titanium monoaluminide (P4/mmm), migration of the Cl interstitial, along [001], the fastest diffusion direction, p(HCl) = p(H2) = 1 bar, assuming a dilute solution and no compound formation by r2SCAN+rVV10 + harmonic transition-state theory on rescaled r2SCAN geometries and vibrations (remark: not checked against measurements; run without spin, though r2SCAN would give the crystal moments) → log10 P (permeability in atoms/m/s, T = 100 °C) -44.5, log10 P (permeability in atoms/m/s, T = 400 °C) -16.7, log10 P (permeability in atoms/m/s, T = 800 °C) -3.8
reactant complex of the gas-phase ligand exchange PtH(CH3)(cod) + BH3 → PtH2(cod) + BH2CH3, singlet; cod: 1,5-cyclooctadiene by PBE0-D3(BJ)//ωB97X-D3(BJ) (remark: not checked against measurements) → ΔH_298 with respect to the isolated reactants -129.2 kJ mol⁻¹
gas-phase abstraction Rh(MeCp)(chd) + O → Rh(cyclo[CH2CHCHCHCHCH])(MeCp) + OH, chd: 1,3-cyclohexadiene by ωB97X-D3(BJ) → entropy of reaction at 298 K and 1 bar 37.2 J/(mol K), zero-point energy difference (products minus reactants) -13.5 kJ mol⁻¹
oxygen adatom on gold (100) by r2SCAN+rVV10 → nearest Au neighbor distance at the minimum-energy binding site 2.09 Å, adsorption height at the most stable site, measured from the clean surface's topmost atom 0.99 Å, Bader charge at the most stable site -0.83 e, magnitude of the adatom's Hirshfeld magnetic moment (spin only) at the lowest-energy site 0.00 Bohr magnetons
tetragonal lead(II) titanate, Pd incorporated on the Pb sublattice (PdPb) by r2SCAN with HSE06 band edges (remark: less sure for a partly filled d or f shell; the host's gap is unsure) → (0/-2) defect level above the top of the valence band 2.25 eV, (0/-2) defect level below the bottom of the conduction band 0.81 eV
wolfram (Im-3m), solute element Mn at the (110)-oriented free surface, Mn embedded in the topmost layer midway between steps, replacing one W, Mn–Mn spacing 8.2 Å parallel to the steps, which run along [1-11] between 11.6 Å terraces on non-reconstructed vicinal (5 4 -1) by DFT (PBEsol) → height relative to the unrelaxed terrace -0.18 Å, closest Mn-W contact 2.60 Å
fluorinated monoclinic HfO2(-111) surface with 18.3 F atoms per nm², one impact of a neutral 25 eV Ar atom, incident at 75° from the normal, on a line that passes 0.66 Å from F 1.8 Å above the top and 1.29 Å from F 1.0 Å above the top, slab at 0 K by PBEsol on r2SCAN geometries (remark: not checked against measurements; one trajectory, not a mean; too near zero to tell its sign) → ΔE from the pre-impact slab and free projectile to the relaxed slab and everything that left it, at rest 0.35 eV
pristine MgO(100), one impact of a neutral 25 eV Ar atom, θ = 0°, impact parameters 1.09 Å to the topmost O and 1.11 Å to the topmost Mg, T = 0 K, depth z positive into the slab from the highest host atom, z < 0 above it by r2SCAN molecular dynamics (remark: one trajectory, not a mean) → projectile depth at 38.1 fs -0.63 Å, projectile depth at 79 fs -0.26 Å, projectile depth at 129.9 fs -1.44 Å, projectile depth at 154.5 fs -2.74 Å, projectile depth at 165.7 fs -3.38 Å, projectile depth at 188.1 fs -4.66 Å
4H-SiC (P63mc), Al on Si's site next to N on C's site, 4H polytype, charge 0, on the Si site with 4 C at 1.88 to 1.89 Å and the C site with 4 Si at 1.88 to 1.90 Å, atom: Al with 3 C at 1.96 to 1.97 Å and 1 N at 2.00 Å, part of the defect by HSE06 ΔSCF on r2SCAN geometries (remark: such values missed their lab check, which had only other elements) → Al 2p binding energy minus that of aluminum substituting for silicon in charge state -1 1.09 eV
third transition state in the aqueous cleavage of the Si-O bond of Si(NH2)2(OH)-OSiH3 (a cluster model of silicon oxynitride) by HF with HCl, 3 further explicit waters, etchant at 1 mol/L, its parts already together, associative path; at this point: 3 H transfers by B3LYP-D4/C-PCM → distance between the central Si and the leaving O 1.656 Å, absolute value of the imaginary frequency 582 cm-1
monoclinic ZrO2 (P21/c), Sc on Zr's site next to Ta on Zr's site, in its lowest form at each charge by DD-r2SCAN (remark: the supercell may bias an open shell's anisotropy; not checked against measurements) → strain derivative of the defect formation energy, dE_f/dε, for biaxial tension in the (001) plane, q = +1, E_F at the VBM 92 meV/%, slope of defect formation energy vs. tensile strain, uniaxial stress along [100], charge +1, Fermi level at the valence band edge 51 meV/%
α-aluminum(III) oxide (R-3c), W interstitial (W_i), charge +2, spin 1, about S6 symmetry, nucleus: Al with 6 O at 1.82 to 2.00 Å, 3.71 Å from the atom with the most spin, mean of 6 alike by r2SCAN on HSE06 geometries → ²⁷Al C_Q -3.00 MHz, spin-up minus spin-down electron count in the atom's Voronoi cell 0.003 electrons
one Au adatom at the triangular-microfaceted B step of the Mg(0001) surface by r2SCAN+rVV10 (remark: the adatom is metastable, as it's lower once it enters or rearranges the surface) → energy change on moving from the terrace to the foot of the step -0.835 eV
Cl on O's site in amorphous Ga-Zn oxide (Ga:Zn = 1:5), at an O site originally bonded to Ga at 1.84 Å, Zn at 1.96 Å, Zn at 2.06 Å, Zn at 2.15 Å by r2SCAN meta-GGA (remark: a learned potential made the glass; not checked against measurements; one site in one model) → Fermi level, counted upwards from the conduction band minimum, at which the ion takes two electrons and parts into a neutral O vacancy and a distant ion (charge +1) 0.07 eV
2H-WSe2 (P63/mmc) with Os on 4.17% of the W sites (6.7×10²⁰ cm⁻³), bulk layered crystal, periodic array of neutral dopants, at the undoped r2SCAN+rVV10 lattice, site symmetry mm2, no spin-orbit coupling by HSE06 on r2SCAN+rVV10 geometries (remark: not checked against measurements) → theoretical intrinsic band gap of the host material 1.497 eV
amorphous Ga-Zn oxide (Ga:Zn = 1:1), Ga atom (bonded to 4 O; 3.84 Å from the defect) at interstitial H (charge -1; as H on metal; nearest metals Zn at 1.6 Å, Zn at 2.2 Å, Zn at 2.4 Å, Zn at 2.8 Å and Ga at 2.8 Å) by r2SCAN meta-GGA (remark: such values missed their lab check; a learned potential made the glass; usually not the lowest form at this charge; includes a lasting rearrangement of the glass) → ⁷¹Ga QCC (C_Q) -10.5 MHz, asymmetry parameter η of the electric field gradient tensor 0.47
CHCNH* → CHCN* + H* on Al/Cu-terminated θ-CuAl2(101) by harmonic transition-state theory on optB88-vdW//rev-vdW-DF2 (remark: the same calculation in rev-vdW-DF2 missed its lab check on barriers) → lg(k_fwd/s⁻¹) at 200 °C 3.1, lg(k_fwd/s⁻¹) at 300 °C 5.0, lg(k_fwd/s⁻¹) at 400 °C 6.4, log10(k_rev/s⁻¹) at 300 °C, per site at unit coverages 0.9
aqueous cleavage of the Si-H bond of Si-H at a corner of a ten-atom cage cut from silicon and capped with H, as on a (111) face (a cluster model of silicon) by NH2O⁻, with 3 extra explicit water molecules and 1 M etchant, via an associative route by PBE0-D3(BJ)/SMD//B3LYP-D4 (remark: this method missed its lab check) → Gibbs energy of activation at 25 °C taken as the largest increase from the reactants or any preceding minimum 101.5 kJ mol⁻¹, log₁₀(k_TST/s⁻¹) per bond (25 °C, [etchant] = 1 M) -5.0
aqueous-phase scission of the germanium–silicon bond in GeH2(SiH3)-SiH3 (a molecular model for SiGe) by HF, 2 more waters included explicitly, 1 mol dm⁻³ etchant, proceeds directly with no adduct by PBE0-D3(BJ)/SMD//B3LYP-D4 (remark: this method missed its lab check; the change with temperature is unreliable; ωB97M-V's barriers for Ge and SiGe are far above those from measured etch rates) → log₁₀(k_TST/s⁻¹) per bond (80 °C, [etchant] = 1 M) -16.2
bixbyite yttrium sesquioxide, Ti incorporated on the Y sublattice (TiY), charge +2, spin 1/2, on the Y site with 6 O at a mean 2.28 Å, about C1 symmetry, nucleus: Y with 6 O at 2.21 to 2.39 Å, 2.32 Å from the atom with the most spin by r2SCAN on HSE06 geometries (remark: the isotropic part lacks core polarization) → ⁸⁹Y isotropic hyperfine coupling constant 6.14 MHz, anisotropic ⁸⁹Y hyperfine parameter b (A∥ = a + 2b) -0.18 MHz
Ru(0001) surface with a 1/4 ML p(2×2) oxygen adlayer in hcp hollow sites, C atom (bonded to H and 2 C, and to Ru of the surface; one of 4 alike) of intact adsorbed benzaldehyde, adsorbed at an areal density of 0.99/nm² by PBEsol ΔSCF on r2SCAN+rVV10 geometries (remark: not checked against measurements; a bond of the surface opens) → core-level C 1s binding-energy shift (relative to C bonded to H and 2 C in gaseous benzaldehyde, a mean over 4 such atoms, after adding the adsorbate-free surface's work function) -1.45 eV
elemental tantalum (Im-3m), unsupported 2.96-nm-thick nanosheet with (111) faces, made, 31 atomic layers thick, [10-1] transport at 300 K, states projected onto atom-centered spheres by r2SCAN meta-GGA (remark: magnetic here, unlike the bulk, perhaps spuriously; functionals differ widely on its moments) → fraction of the ballistic conductance carried by layer 13 from the top 3.7 %, fraction of the ballistic conductance carried by layer 14 from the top 3.6 %, fraction of the ballistic conductance carried by layer 15 from the top 3.6 %, fraction of the ballistic conductance carried by layer 16 from the top 3.8 %
MoN (Pnma), Pt migration by the interstitial mechanism, axes b < c < a by r2SCAN meta-GGA (remark: not checked against measurements; the perfect host can distort, which makes this less sure) → migration barrier E_m (∥ [010]) 2.84 eV, E_m in the (100) plane 3.23 eV, upper-bound activation energy for migration in three dimensions 3.35 eV, dissolution energy of Pt at the rate-limiting saddle point (reference: bulk platinum) 10.94 eV, energy cost of the true interstitial over the most stable form, where it replaces a host atom on its site 1.49 eV, activation energy for migration as a true interstitial, with no stop on a host atom's site 1.86 eV
wurtzite gallium mononitride, P-P pair (PN–PN), charge 0, Cs symmetry, local vibrational mode: the 3rd highest of 4, in a phonon gap by r2SCAN meta-GGA (remark: its lab check passed, but had no case like this) → harmonic wavenumber ν̃ 479 cm-1